According to r²SCAN, TlFe3Te3 (space group P21/m) has a maximum atomic magnetic moment μ_max of 3.04 μB, a saturation magnetic polarisation J_s of 0.00 T, a Fermi-level spin polarization magnitude of 0.0 % and an energy of the lowest non-ferromagnetic order relative to the ferromagnetic state of -5 meV per magnetic atom.

According to r2SCAN, of the electrons alone, at long wavelengths, BaB2O3F2 (space group P31m) has a refractive index (RI) of 1.651 and a Δn of 0.003.